Computed values

[r2SCAN shifted to the HSE06 gap] Na4MgNp3N8 (R-3m): n(E ⊥ c) at 589 nm = 3.02, refractive index along the c axis at 589 nm = 2.32
[HSE06 hybrid DFT] Rb2WBr2Cl4 (I4/mmm): theoretical smallest valence-to-conduction band separation at the same k-point = 1.37 eV
[r2SCAN meta-GGA] FeRhIrGa (F-43m): saturation magnetization = 0.99 T, spin polarisation at the Fermi level = -42 %
[r2SCAN+U+rVV10] Rb2CrBrCl3 (Aea2): theoretical smallest valence-to-conduction band separation at the same k-point = 1.32 eV
[HSE06 hybrid DFT] Hg(AsF6)Br (P1): theoretical band gap Eg = 3.1 eV
[r2SCAN meta-GGA] MoNi4Pd3 (I4/mmm): reflectance at a wavelength of 450 nm = 71 %, reflectance at a wavelength of 550 nm = 71 %, reflectance at a wavelength of 633 nm = 70 %, reflectance at a wavelength of 650 nm = 69 %
[r2SCAN meta-GGA] ordered CaPt2Ga1.5Al0.5 (P-4m2): formation enthalpy = -1.0 eV/atom
[r2SCAN+rVV10] ordered MoTe0.5Se1.5 (P3m1): energy above the convex hull = 21 meV atom⁻¹, cohesive energy Ec = 4.39 eV/atom, crystal density = 7.06 g/cc, formation energy per atom including spin-orbit coupling = -0.617 eV/atom
[r2SCAN+rVV10] Ba2SiP3 (Cmce): formation enthalpy = -0.9 eV/atom
[r2SCAN meta-GGA] ZrPd2Au (I4/mmm): bare plasma frequency ωpl = 4.54 eV, Fermi-surface rms average of vF = 6.27 ×10⁵ m/s, bulk resistivity × electron mean free path = 15.7 ×10⁻¹⁶ Ω m², minimum plasma frequency = 4.32 eV, ωp,max = 4.64 eV, resistivity scaling figure of merit ρλ for the best axis = 15.2 ×10⁻¹⁶ Ω m²
[r2SCAN meta-GGA] cotunnite-type SrH2: energy above the convex hull = 0.0 meV atom⁻¹, cohesive energy Ec = 2.82 eV/atom, crystal density = 3.34 g/cc; vs experiment: cohesive energy 2.69 eV per atom, density 3.27 g/cm³ (distorted PbCl2 type)
[r2SCAN meta-GGA] Sc4In3Sn (Pmm2): per-atom electron population of the occupied Sn(5s) states = 1.4, mean energy of the filled tin 5s states measured from the Fermi level = -7.64 eV, per-atom electron population of the occupied Sn(5p) states = 3.2, mean energy of the filled tin 5p states measured from the Fermi level = -2.52 eV
[r2SCAN+rVV10] BiSbTe2 (P3m1): per-atom electron population of the occupied Sb(5p) states = 2.9, mean energy of the filled antimony 5p states measured from the Fermi level = -3.76 eV, per-atom electron population of the occupied Te(5s) states = 1.9, mean energy of the filled tellurium 5s states measured from the Fermi level = -11.61 eV, per-atom electron population of the occupied Te(5p) states = 4.3, mean energy of the filled tellurium 5p states measured from the Fermi level = -3.12 eV
[r2SCAN meta-GGA] Sr3Pd2Sn4 (C2/m) (remark: metallic, and in good metals electrons carry most of the heat): Pugh's ductility index (B/G) = 1.76, compressional wave velocity = 3.74 km s⁻¹, speed of sound (transverse waves) = 2.13 km s⁻¹, average speed of sound = 2.36 km s⁻¹, Debye temperature (ΘD) = 234 K, minimum lattice thermal conductivity = 0.49 W/m-K
[r2SCAN meta-GGA] SnF3 (Fm-3m): bulk elastic modulus = 55 GPa
[r2SCAN meta-GGA] ordered Hf1.5Zr0.5Cu (P4mm): average interband contribution to Im(ε) in the 800–2500 nm range = 40
[r2SCAN+rVV10] Lu(OH)2Cl (Pnma): average net Bader charge per Lu atom = 2.25 e, average net Bader charge per O atom = -1.33 e, average net Bader charge per H atom = 0.59 e, average net Bader charge per Cl atom = -0.77 e
[r2SCAN meta-GGA] ZrRhIrIn (I-4m2): bare plasma frequency ωpl = 4.78 eV, Fermi-surface rms average of vF = 7.74 ×10⁵ m/s, bulk resistivity × electron mean free path = 16.9 ×10⁻¹⁶ Ω m², minimum plasma frequency = 1.77 eV, ωp,max = 7.89 eV, resistivity scaling figure of merit ρλ for the best axis = 6.29 ×10⁻¹⁶ Ω m²
[r2SCAN meta-GGA] CaY2Ga2 (P4/mbm): bare plasma frequency ωpl = 2.52 eV, Fermi-surface rms average of vF = 3.28 ×10⁵ m/s, bulk resistivity × electron mean free path = 26.7 ×10⁻¹⁶ Ω m², minimum plasma frequency = 1.63 eV, ωp,max = 3.70 eV, resistivity scaling figure of merit ρλ for the best axis = 13.3 ×10⁻¹⁶ Ω m²
[r2SCAN meta-GGA] Ta4AlC2P (P-6m2): formation enthalpy = -0.7 eV/atom
[r2SCAN meta-GGA] Co3PtAl4 (P4/mmm): average net Bader charge per Co atom = -1.65 e, average net Bader charge per Pt atom = -3.10 e, average net Bader charge per Al atom = 2.02 e
[r2SCAN meta-GGA] Rb3RuF6 (P-1): energy above the convex hull = 14 meV atom⁻¹, cohesive energy Ec = 3.99 eV/atom, crystal density = 4.16 g/cc
[r2SCAN meta-GGA] ZrCuGa (Imm2): DOS(EF) = 0.54 per eV per atom
[r2SCAN+rVV10] Mn2Te2Se (R-3m): V/N = 24 Å³/atom